DFT results

HSE06 on r2SCAN geometries (VASP) run on SiC [P63mc], N on C's site at the quadruple Shockley stacking fault (4,4) on (0001), 4H polytype, Zhdanov numbers counted towards the Si face, charge +1 (remark: not checked against measurements; uncertain by about 0.01 eV from the potential step across the fault) finished: segregation energy (on the site nearest the fault plane, negative if bound, from the bulk's hexagonal site, from the side of the polar fault on which the guest's energy is lower) = 0.125 eV, segregation energy (on the lowest site near the fault, negative if bound, from the bulk's hexagonal site, from the side of the polar fault on which the guest's energy is lower) = 0.090 eV
DFT (r2SCAN) run on Al3Sc (scandium trialuminide) [Pm-3m], Mo_Sc at the (111) SISF, displacement vector 1/3[-1-12] (remark: not checked against measurements) finished: E_seg at the site nearest the fault plane, negative for binding = -0.195 eV, change in fault energy per 1% of sites, estimated for a dilute random solid solution = -1.3 mJ/m²
DFT (r2SCAN) run on Cu [Fm-3m], Au on Cu's site at the top of the slip by 1/6[11-2] on (111) (remark: not checked against measurements) finished: E_seg at the site nearest the fault plane, negative for binding = -0.068 eV, change in fault energy per 1% of sites, estimated for a dilute random solid solution = -2.7 mJ/m²
PBEsol on rescaled r2SCAN geometries (VASP) run on GaAs [F-43m], Te on As's site at the antiphase boundary on (110), after sliding sideways from the ideal structure, charge +1 (remark: not checked against measurements) finished: E_seg at the site nearest the fault plane, negative for binding = 0.171 eV, minimum segregation energy among sites near the fault, negative if attractive = 0.002 eV
PBEsol on r2SCAN geometries run on Ru [Fm-3m], Ga on Ru's site at the coherent twin boundary on (111) (remark: not checked against measurements; the reference site may not be converged) finished: E_seg at the site nearest the fault plane, negative for binding = 0.134 eV, minimum segregation energy among sites near the fault, negative if attractive = -0.064 eV
PBEsol on r2SCAN geometries run on AlN (aluminum nitride) [P63mc], Ge_Al at the (11-20) prismatic stacking fault, fault vector 1/2[1-101], defect charge q = +1 (remark: not checked against measurements) finished: E_seg at the site nearest the fault plane, negative for binding = 0.051 eV, minimum segregation energy among sites near the fault, negative if attractive = -0.082 eV
PBEsol on r2SCAN geometries run on Pt (platinum) [Fm-3m], Co_Pt at the ISF on the (111) plane (remark: not checked against measurements) finished: E_seg at the site nearest the fault plane, negative for binding = 0.046 eV, minimum segregation energy among sites near the fault, negative if attractive = -0.022 eV
RPBE on rescaled rev-vdW-DF2 geometries run on Ag substituting for one Si atom in the top layer of the Co/Si-terminated CoSi(100) surface (remark: the same calculation in rev-vdW-DF2 missed its lab check on pure metals) finished: E_seg (vs. equivalent site 4.4 Å deep, negative when this site is preferred) = -1.39 eV